Li at the Mg position (Li(Mg)) in InMg2N4Sb [No. 31] (reservoirs: phases into which the host would decompose) was studied in r²SCAN with HSE06 band edges (remark: further charges may be stable), where its formation energy with the Fermi level at midgap equals 2.14 eV.

Within r²SCAN with HSE06 band edges, Si at the B position (Si(B)) in gamma-BLiO2 (Δμ at the growth limit of lowest defect ΔH_f) is found to have a formation energy with the Fermi level at midgap of 1.19 eV.